Calculated properties

Compound, Case, Method, Remark, 0/-1 trap level above the valence band edge of amorphous La2O3 [eV]
O vacancy with added N near the amorphous La2O3/amorphous SiO2 interface, 1.8 Å into the amorphous La2O3 from interface 1, TASK, one site in one model; a metastable level in HSE06; the same calculation in HSE06 missed its lab check, 1.29
interstitial H near the interface of amorphous La2O3 on amorphous HfO2, "5.2 Å into the amorphous HfO2 from interface 1, bonded to 1 O at charge +1, bonded to 3 Hf at charge -1", r2SCAN, "one site in one model; a metastable level in HSE06; the H stays a proton, with its electrons on the stack's own atoms; the same calculation in HSE06 missed its lab check", 0.58